DFT results

Within hybrid DFT (HSE06), ordered Na<sub>0.75</sub>Li<sub>1.25</sub>Te [P-43m, no. 215] (remark: doubtful: it includes the strain energy of another functional's geometry) is found to have a Li<sub>2</sub>Te–Na<sub>2</sub>Te mixing energy (Fm-3m endmembers as reference) of 43.28 meV atom⁻¹.